Computed values

r2SCAN meta-GGA predicts that orthorhombic CoScB$_{4}$ (Cmmm, no. 65) has a calculated energy gap of 0.00 eV. r2SCAN meta-GGA gives cubic CoVAs (F$\bar{4}$3m, no. 216) a calculated energy gap of 0.00 eV.